Calculated properties

DFT (PBEsol) gives AsB₅N₄Zr₈ (P6₃/mmc, no. 194) an E_form of -1.37 eV/atom.
HSE06 hybrid DFT gives As₂Ca₆Mg₂Te₅ (R3̄m, no. 166) a calculated band-gap energy of 2.08 eV.
r2SCAN meta-GGA gives BaN₂Si(010) (Cmce, no. 64) a molecular H₂O adsorption energy (DFT, r2SCAN) of -0.87 eV.
r2SCAN meta-GGA gives Cs₂F₆LaRb (P2₁/c, no. 14) a total magnetic moment per atom of 0.00 μB per atom.
HSE06 hybrid DFT gives B₆O₁₈SnSr₇ (R3̄, no. 148) a V/N of 13.2 Å³/atom.
r2SCAN meta-GGA predicts that Ba₈O₂₄Ru₇ (R3̄m, no. 166) has a crystallographic density D_x of 6.80 g cm⁻³, a formation energy ΔE_cp relative to the most competing phases of -3 meV atom⁻¹ and an energy of cohesion of 5.36 eV/atom.
r²SCANh gives TlAg31O16N16S8 (P1) a total magnetic moment per atom of 0.00 μB per atom.
r2SCAN meta-GGA predicts that the (0001) surface of Ti3Pd2AuBN2 (P3m1) has a r2SCAN-calculated fluorine adsorption energy ΔE_F of 0.86 eV.